First-principles data

NbIrCuAl (F-43m), (110) surface, 4.3 Å film by N12-SX → work function φ 4.46 eV
AlGeTe3, neutral Ge vacancy in a sheet, 40-atom cell by r2SCAN+D3(BJ) → work function φ 5.62 eV
magnesium vanadium nitride (MgVN₂) (R3̄m, no. 166), (112̄0) facet, thickness t = 4.3 Å by LDA → work function φ 3.81 eV
intermetallic Ti₂PtNi₂ (P4/mbm, no. 127), (100) facet, thickness t = 6.7 Å by LDA → work function φ 3.68 eV
intermetallic CaAu₃Sn₃ (P2₁/m, no. 11), (010) facet, thickness t = 4.7 Å by vdW-DF2 → work function φ 3.56 eV
intermetallic IrCu (C2/m, no. 12), (010) facet, thickness t = 8.0 Å by r2SCAN → work function φ 4.66 eV
niobium molybdenum selenide (NbMoSe₄), neutral Se-site vacancy (V(Se)) (next to 2 Mo and 1 Nb) in a sheet, 36-atom supercell by PBEsol → work function φ 5.31 eV
ruthenium palladium arsenide (RuPdAs) (F4̄3m, no. 216), (110) facet, thickness t = 12.1 Å by r2SCAN+SOC → work function φ 4.70 eV
Ru4Ir5 (I4/mmm), (110) surface, 11.4 Å film by r2SCAN → work function φ 5.30 eV
intermetallic V₈W (I4/mmm, no. 139), (100) facet, thickness t = 8.9 Å by HSE06 → work function φ 3.66 eV
intermetallic Ba₂SrAg (Pnma, no. 62), (100) facet, thickness t = 8.5 Å by r2SCAN → work function φ 2.21 eV
intermetallic NiIn₃ (P4₂/mnm, no. 136), (100) facet, thickness t = 6.8 Å by PBEsol → work function φ 4.17 eV
Hf5Zr2N2 (C2/m), (010) surface, 8.8 Å film by PBEsol → work function φ 3.54 eV
intermetallic Co₃Pt₄Ni₂, slab cut parallel to the (100) plane, thickness t ≈ 8 Å (ordered-cell indices), Al substitution at the outermost Pt sites by r2SCAN → work function φ 4.26 eV
Nb2Ti3C5 (C2/m), (110) surface, 8.7 Å film by v2-sregTM → work function φ 3.59 eV
AgAs2 (P21/c), (001) surface, 7.7 Å film by mTASK → work function φ 4.82 eV